Computed values

Compound & Space group & Theory & Cell parameter a [Å] & c-axis length [Å] & ρ_calc [g cm⁻³] & Average nearest-neighbor distance [Å] \\
\hline
Ta2LiKO6 & R3 & PBEsol & 5.542 & 13.89 & 6.793 & 2.018 \\